Task: estimate the r²SCAN result for Mg₅BeS₃Te₃ (Cm).
Answer: mean distance from Mg to its 4 nearest neighbours 2.625 Å

Task: estimate the LDA result for tellurium incorporated on the sulfur sublattice (site 6 of 8) in AsS₂ (P2₁) (2.08% Te).
Answer: calculated widest gap near the Fermi level 0.875 eV and calculated gap between filled and empty levels 0.875 eV

Q: What does r2SCAN+SOC give for IrPt8 (I4/mmm)?
A: The density of states within about 0.2 eV of the Fermi level is 1.582 states/eV per atom.

Q: What does GGA-PBEsol give for aluminum incorporated on the titanium sublattice in corundum-type titanium(III) oxide (R3̄c) (1 in 16)?
A: The substitution energy is 0.46 eV.

Task: estimate the r²SCAN result for a neutral rhodium-on-molybdenum antisite (site 1 of 2) in intermetallic Mo₂IrRh (Pmm2) (32-atom cell).
Answer: mean outward shift of the defect site's first shell of neighbours -0.009 Å and largest shift of a host atom 0.029 Å

Task: estimate the r2SCAN+D3(BJ) result for a (100)-oriented surface of RbAgO₂ (rubidium silver oxide) (C2/c) (13.1 Å film).
Answer: electron affinity 4.08 eV

Task: estimate the LDA result for a neutral calcium-on-magnesium antisite (site 4 of 5) in intermetallic CaMg₁₄Zr (P4/mmm) (32-atom cell, from the pure elements) (remark: doubtful: it includes the strain energy of another functional's geometry).
Answer: formation energy 0.08 eV

Q: What does GGA-PBEsol give for intermetallic YSc₂Al (P4mm)?
A: The formation energy is -0.20 eV/atom.

Task: estimate the SevenNet-0 (machine-learned potential) result for intermetallic Co₂Ag₃Cu (P3m1) (remark: without LO-TO splitting).
Answer: highest zone-center phonon 239 cm-1

Q: What does GGA-PBEsol give for a film, in (010) orientation, of intermetallic IrRhAl₄ (about 7 Å thick (on the ordered crystal's own axes), with Co for the outermost Al) (remark: doubtful)?
A: The spin polarisation near the Fermi level is -60.74 %.

Q: What does rVV10 give for a sheet of ScOCl (Pmmn) (3 layers)?
A: The ionization potential is 8.36 eV.

Task: estimate the HSE result for CaYAl₂Si₂ (calcium yttrium aluminum silicide) (C2/m).
Answer: calculated band gap 0.00 eV

Task: estimate the HSE result for fluorine incorporated on the boron sublattice in ditungsten boride (W₂B) (I4/mcm) (1 in 8).
Answer: density of states within about 0.4 eV of the Fermi level 0.473 states/eV per atom

Task: estimate the r2SCAN+SOC result for the (11-20) surface of SrCa2Zn2Si2 (R-3m) (6.3 Å film) (remark: doubtful: it includes the strain energy of another functional's geometry).
Answer: surface energy 0.93 J/m2

Q: What does r²SCAN give for phosphorus incorporated on the nitrogen sublattice (next to 2 Hf, 3 Sc and 1 Zr) in Sc₄Hf₃ZrN₈ (scandium hafnium zirconium nitride) (R3̄m) (1 in 16)?
A: The density of states within about 0.4 eV of the Fermi level is 0.230 states/eV per atom.

Task: estimate the GGA-PBEsol result for intermetallic Co₃Pt₅ (P4/mmm).
Answer: volume 13.5 Å³/atom

Task: estimate the GGA-PBEsol result for intermetallic Mg₂NbRh₄In (P4/mmm).
Answer: density of states within about 0.4 eV of the Fermi level 0.335 states/eV per atom

Q: What does PET-OMat-S (machine-learned potential) give for a neutral iridium vacancy in intermetallic Nb₇Ir₆ (R3̄m) (52-atom cell, Ir-rich)?
A: The formation energy is 2.70 eV.

Task: estimate the mBEEF result for hcp aluminum.
Answer: density of states within about 0.4 eV of the Fermi level 0.427 states/eV per atom

Q: What does r2SCAN+rVV10 give for Mn substituting for Se (3-fold site) in Bi2Se3O10 (C2/c) (1 in 6)?
A: The net spin moment of the cell is 3 μB and the largest spin moment on one atom is 2.713 μB.

Task: estimate the PET-MAD-S 1.6 (machine-learned potential) result for Ca4YSe5 (I4/mmm).
Answer: formation energy -2.25 eV/atom

Q: What does MACE-MPA-0 (machine-learned potential) give for intermetallic GdZnSn₂ (P4/nmm)?
A: The lowest optical phonon at the zone centre (negative if imaginary) is 46.44 cm⁻¹.

Q: What does r2SCAN+D3(BJ) give for a 2D sheet of InClBr₂ (C2) (2 layers)?
A: The electron affinity is 4.17 eV.

Task: estimate the EAM (force field) result for intermetallic Co₇Cu₃ (Amm2).
Answer: volume 11.3 Å³/atom

Q: What does HISS give for a (010) film of NaGaO2 (about 7 Å thick, with Cu for the outermost Na)?
A: The calculated smallest direct gap is 3.970 eV.

Task: estimate the GGA-PBEsol result for C substituting for B in CaPt3B (P-6m2) (1 in 6).
Answer: substitution energy 2.86 eV

Q: What does BLYP give for intermetallic Ta₃Cr (P4/mmm)?
A: The density of states within about 0.4 eV of the Fermi level is 1.170 states/eV per atom.

Task: estimate the WC result for K3YCl6 (R-3).
Answer: volume 31.9 Å³/atom

Task: estimate the GGA-PBEsol result for CuAgTlAlS₄ (I4̄).
Answer: formation energy -0.49 eV/atom

Task: estimate the rev-vdW-DF2 result for a 2D sheet of PbFAt (P4/nmm) (1 layer).
Answer: electron affinity 4.40 eV

Task: estimate the GGA-PBEsol result for a (010)-oriented surface of Cd₂OS (Cm) (7.7 Å film).
Answer: electron affinity 4.74 eV

Q: What does HSE give for aluminum incorporated on the gallium sublattice in SrGaSiH (P3m1) (1 in 9)?
A: The calculated widest gap near the Fermi level is 0.979 eV and the calculated gap between filled and empty levels is 0.979 eV.